Simulation summary

[transition-state theory on r²SCAN+rVV10] 2×1-reconstructed clean Si(001), reaction SiF4(g) → SiF3* + F* (dissociative adsorption; the two halves go to the two atoms of one dimer) at whichever two nearby dimer atoms give the lowest path (bare Si and bare Si), 2.36 nm² supercell (remark: this method missed its lab check on barriers): log10 of the surface reaction rate constant in s⁻¹, starting from the adsorbed state, at 800 °C = 9.7
[transition-state theory on ωB97M-V//r²SCAN+rVV10] α-cristobalite SiO2(101) with single silanols (one OH per surface Si) at 4.9 per nm², reaction O-Hf(C5H5)(NMe2)2* + H → O-Hf(C5H5)(NMe2)* + HNMe2 (ligand's removal by a hydrogen atom; following O-H* + HfCp(NMe2)3 → O-Hf(C5H5)(NMe2)2* + HNMe2; the grafted Hf is bonded to one O of the surface), 1.63 nm² supercell (remark: not checked against measurements; the surface has already gained unpaired spins): log10 of the surface reaction rate constant in s⁻¹, starting from the adsorbed state, at 100 °C = 9.8, log10 of the surface reaction rate constant in s⁻¹, starting from the adsorbed state, at 200 °C = 10.5, log10 of the surface reaction rate constant in s⁻¹, starting from the adsorbed state, at 300 °C = 11.0, log10 of the surface reaction rate constant in s⁻¹, starting from the adsorbed state, at 400 °C = 11.3
[transition-state theory on RPBE//r²SCAN+rVV10] α-Al2O3(0001), hydroxylated, 15.3 bridging OH groups/nm², reaction O-H* + O-Mg(C5H5)* → (O)2Mg* + CpH (later ligand exchange; following O-H* + MgCp2 → O-Mg(C5H5)* + CpH; the grafted Mg is bonded to one O and two OH of the surface), 1.37 nm² supercell (remark: r2SCAN+rVV10 missed its lab check on barriers; the products lie above the transition state): log10 of the rate coefficient for crossing the barrier, in s⁻¹, at 100 °C = 1.2, log10 of the rate coefficient for crossing the barrier, in s⁻¹, at 200 °C = 3.6, log10 of the rate coefficient for crossing the barrier, in s⁻¹, at 300 °C = 5.1, log10 of the rate coefficient for crossing the barrier, in s⁻¹, at 400 °C = 6.2
[transition-state theory on ωB97M-V//r²SCAN+rVV10] H-terminated Si0.5Ge0.5(001)-(2×1) apart from the reaction site, reaction Ge2H6(g) → GeH3* + GeH3* (dissociative adsorption) at the two atoms of one dimer (bare Si and bare Si), 2.46 nm² supercell (remark: r2SCAN+rVV10 missed its lab check on barriers; a lower path may exist; one random arrangement of the alloy): log10 of the surface reaction rate constant in s⁻¹, starting from the adsorbed state, at 800 °C = 9.3, log10 of the surface reaction rate constant in s⁻¹, starting from the adsorbed state, at 1000 °C = 9.7
[transition-state theory on RPBE//r²SCAN+rVV10] GaN(10-10), with one F on each top Ga and one H on each top N, etch step *GaF + *N + HF(g) + H2O(g) → *GaF-F + *N-H + H2O(g) (HF splitting its H-F bond over GaF and N, with H2O as the proton's relay), 0.99 nm² supercell (remark: not checked against measurements): log10 of the surface reaction rate constant in s⁻¹ at 25 °C, from the adsorbed state = -38.1, log10 of the surface reaction rate constant in s⁻¹ at 250 °C, from the adsorbed state = -17.0, log10 of the surface reaction rate constant in s⁻¹ at 600 °C, from the adsorbed state = -5.8
[transition-state theory on HSE06-D3(BJ)//r²SCAN+rVV10 with a ωB97M-V cluster correction] otherwise H-passivated Ge(001)-2×1 surface, reaction Cl* + H* → HCl(g) (recombinative desorption) with one atom from each of two neighbouring top atoms that aren't dimerised (GeH-Cl and GeH-H), 2.56 nm² supercell (remark: r2SCAN+rVV10 missed its lab check on barriers; a lower path may exist): log10 of the rate coefficient for crossing the barrier, in s⁻¹, at 300 °C = -6.0, log10 of the rate coefficient for crossing the barrier, in s⁻¹, at 400 °C = -3.2, log10 of the rate coefficient for crossing the barrier, in s⁻¹, at 500 °C = -1.0